Computed values

* MgCdS$_2$ (magnesium cadmium sulfide) in P$\bar{4}$m2: r²SCAN total (electronic + ionic) dielectric constant 7.5
* Co$_3$As$_2$O$_8$ in P2$_1$/c: r2SCAN+U and HSE06 total (electronic + ionic) dielectric constant 9.4
* AlGaZnTe$_2$Se$_2$ in P1: r2SCAN and r2SCAN+rVV10 total (electronic + ionic) dielectric constant 9.9
* brown phase BaNd2CuO5: r2SCAN and HSE06 total (electronic + ionic) dielectric constant 20.6; vs measured: static permittivity 17.6 (ceramic, microwave frequency (GHz))
* Rb2Cd(SeO3)2 in R-3m: r²SCAN total (electronic + ionic) dielectric constant 7.7
* CaTeO3 in P21: r²SCAN total (electronic + ionic) dielectric constant 9.4; vs measured: CaTeO3 (phase not stated): static permittivity 17.4 (ceramic, at 10 GHz)
* defect spinel Ti$_3$Zn$_2$O$_8$: r²SCAN total (electronic + ionic) dielectric constant 22.8
* Ni3Se4O10Cl2 in C2/m: r2SCAN+U and HSE06 total (electronic + ionic) dielectric constant 7.3
* In$_3$AlP$_4$ (indium aluminum phosphide) in P$\bar{4}$3m: r²SCAN total (electronic + ionic) dielectric constant 11.7
* Cu2GaBS4 in I-4: r²SCAN total (electronic + ionic) dielectric constant 9.5
* V(PO4)F in C2/c: r2SCAN+U and HSE06 total (electronic + ionic) dielectric constant 15.7
* alpha-USrO$_4$: r²SCAN total (electronic + ionic) dielectric constant 19.3
* MgTeO$_4$ in P2/c: r²SCAN total (electronic + ionic) dielectric constant 9.7
* Cs2SiP2 in Ibam: r2SCAN and r2SCAN+rVV10 total (electronic + ionic) dielectric constant 9.1
* In2SbP in I-42d: r2SCAN and r2SCAN+rVV10 total (electronic + ionic) dielectric constant 15.1
* La$_2$ZnRuO$_6$ (lanthanum zinc ruthenium oxide) in R$\bar{3}$: r2SCAN and HSE06 total (electronic + ionic) dielectric constant 30.0
* Ca2LaTaO6 in Pc: r²SCAN total (electronic + ionic) dielectric constant 28.3; vs measured: Ca(La0.5Ta0.5)O3 (alloy, perovskite, P21/c): static permittivity 23 (ceramic, microwave frequency)
* LiTaF$_6$ (lithium tantalum fluoride) in R$\bar{3}$: r²SCAN total (electronic + ionic) dielectric constant 6.1
* AlTe (aluminum telluride) in P6$_3$/mmc: r2SCAN and r2SCAN+rVV10 total (electronic + ionic) dielectric constant 8.5
* K$_3$SbS$_4$ in Cmc2$_1$: r2SCAN and r2SCAN+rVV10 total (electronic + ionic) dielectric constant 6.9
* MnAlO$_3$ (manganese aluminum oxide) in P$\bar{1}$: r2SCAN+U and HSE06 total (electronic + ionic) dielectric constant 12.1
* MgAl2SnO6 in R3: r²SCAN total (electronic + ionic) dielectric constant 10.6
* Sr$_2$Ga$_2$O$_5$ (strontium gallium oxide) in Pbca: r²SCAN total (electronic + ionic) dielectric constant 11.2
* AuInS$_2$ (gold indium sulfide) in R$\bar{3}$m: r²SCAN total (electronic + ionic) dielectric constant 10.8